First-principles data

- MoO(C₂H₄)Cl₂(ads) on Mo(110): rev-vdW-DF2 r(Mo–C) within the adsorbate 2.33 Å, C–C bond distance in the adsorbate 1.49 Å, r(Mo–H) within the adsorbate 2.00 Å, longest Mo-Cl bond length in the adsorbate 2.58 Å, r(Mo–O) within the adsorbate 2.12 Å